Within r2SCAN, Cs18 Cu5 O6 Te6 [P$\bar{1}$, no. 2] is found to have a crystallographic density D$_x$ of 4.13 g cm⁻³, an energy above the convex hull of competing phases of 29 meV/atom and a cohesive energy of the solid of 2.93 eV/atom. Within r2SCAN, Ag1 F6 Li1 Zn1 [P$\bar{3}$1c, no. 163] is found to have a net magnetic moment μ of 0.00 Bohr magnetons per atom. Within r2SCAN, GdPd3Si2 [Imma] is found to have a net magnetic moment μ of 0.00 Bohr magnetons per atom. Al1 Ca1 Ga1 Se4 [I$\bar{4}$, no. 82] was studied in HSE06, where its theoretical energy gap equals 3.72 eV. Au4 Mn1 [I4/m, no. 87] was studied in r2SCAN, where its mean atomic volume equals 17.1 Å^3/atom. Within HSEsol, K2 Li1 P2 Sc1 [Ibam, no. 72] is found to have a net magnetic moment μ of 0.00 Bohr magnetons per atom. Li17 Mg12 [I$\bar{4}$3m, no. 217] was studied in PBEsol, where its mean atomic volume equals 20.6 Å^3/atom. Within r2SCAN, Cs3 Pd3 Tl4 [P3m1, no. 156] is found to have a mean atomic volume of 47.5 Å^3/atom. Fe2 Se4 Sr1 [I422, no. 97] was studied in r2SCAN, where its net magnetic moment μ equals 0.00 Bohr magnetons per atom. KCrAs2S7 [C2] was studied in r2SCAN, where its largest local moment equals 2.71 μB, its net magnetization equals 0.00 T and its FM stabilisation energy against the most favourable competing order equals -6 meV per magnetic atom. Within HSE06, N3 Pa1 Si1 [Pnma, no. 62] is found to have a theoretical smallest direct band-gap energy E$_g$,dir of 2.51 eV. Fe1 Li2 O3 [P3$_1$, no. 144] (double counting: following, kelvin: 600) was studied in PBEsol+DMFT at 600 K, paramagnetic, where its DMFT band gap in the paramagnetic phase equals 0.5 eV, its largest long-lived local moment along one axis in paramagnetic DMFT equals 3.8 μB and its maximum instantaneous local moment along a single axis (DMFT) equals 3.96 μB. B2 Cs1 O6 Ta1 [Cc, no. 9] (gap: HSE06, wavelength: 589, thickness: 500) was studied in an independent-particle absorption spectrum (r2SCAN+rVV10, shifted to HSE06's gap), where its ν$_d$ equals 37.3. Po4 Ta1 Tl3 [I$\bar{4}$3m, no. 217] was studied in r2SCAN with spin-orbit coupling, where its electronic band gap E$_g$ at the r²SCAN+SOC level equals 0.77 eV. Within r2SCAN+rVV10, Ba2GaF7 [C2/m] is found to have a mean atomic volume of 15.6 Å^3/atom. Within r2SCAN, Al2 Be2 Ca1 P4 [P$\bar{3}$m1, no. 164] is found to have a heat of formation of -0.70 eV/atom. Cs2ThBr6 [Fm-3m] was studied in r2SCAN+rVV10, where its theoretical energy gap equals 4.47 eV. Mg1 O2 [R$\bar{3}$m, no. 166] (no spin) was studied in r2SCAN+rVV10, where its mean atomic volume equals 9.9 Å^3/atom. Within r2SCAN+U, LuFeF6 [R-3] is found to have a crystallographic density D$_x$ of 4.71 g cm⁻³ and an energy above the convex hull of competing phases of 43 meV/atom. Within r2SCAN+rVV10, Gd1 I6 La1 [R$\bar{3}$, no. 148] is found to have a crystallographic density D$_x$ of 4.59 g cm⁻³, an energy above the convex hull of competing phases of 104 meV/atom and a cohesive energy of the solid of 3.73 eV/atom. Ni9 Ti1 Zr2 [R$\bar{3}$m, no. 166] was studied in PBEsol, where its mean atomic volume equals 12.2 Å^3/atom. F5 Fe2 O1 Tl1 [P4/mmm, no. 123] was studied in the learned potential PET-OMATPES, at its own relaxed structure and not DFT's, where its volume V after geometry optimisation with a machine-learned force field equals 13.93 Å^3/atom, its MLIP formation energy (MLIP-relaxed structures) equals -2.183 eV/atom and its ML-potential decomposition energy (negative if stable, all structures relaxed with the same potential) equals 88 meV/atom. Ag1 S4 Tl2 V1 [C2/c, no. 15] was studied in HSE06, where its theoretical energy gap equals 1.95 eV. As3 Cr3 Rb1 [P2$_1$/m, no. 11] was studied in r2SCAN+rVV10, where its heat of formation equals -0.29 eV/atom.